First-principles data

DFT-PBEsol gives CaSnGe3O9 (space group C2) (remark: doubtful) a hole effective mass (harmonic mean over directions) of 3.644 m_e.
DFT-PBEsol gives a (110)-oriented surface of Mg3Sc4Rh (space group P4/mmm) (slab thickness = 4.6 Å) a surface formation energy of 1.14 J m-2.
DFT-PBEsol gives a thin film exposing the (001) face of ScGe (thickness ~10 Å, Zr replacing the outermost Sc atoms) a mean nearest-neighbour distance of 2.738 Å, a thickness d from the bottommost to the topmost atom of 7.472 Å and a distance from a substituted site to the nearest host atom in the film of 2.721 Å.
DFT-PBEsol gives Sc substituting for La in La3TiBi5 (space group P63/mcm) (1 in 12) a substitution energy of 1.26 eV.
DFT-PBEsol gives a (010)-oriented surface of Cs2PdAuO4 (space group Amm2) (slab thickness = 5.2 Å) a surface formation energy of 0.13 J m-2.
DFT-HSE06 predicts that BaZrO3 (space group R-3c) has an a of 5.928 Å, a lattice parameter c of 14.52 Å, a crystallographic density D_x of 6.236 g/cm^3, a mean nearest-neighbour distance of 2.258 Å and a shortest interatomic distance of 2.097 Å. Experiment gives BaZrO3 (perovskite type, Pm-3m) a density of 6.232 g/cm³ (X-ray cell volume).
DFT-PBEsol gives a (10-10)-oriented surface of SrThCl6 (space group R-3) (slab thickness = 9.8 Å) a surface formation energy of 0.27 J m-2.
HISS predicts that a (010)-oriented surface of Sc2CuSe (space group Cmcm) (slab thickness = 10.5 Å) has a computed electronic band gap of 0.00 eV.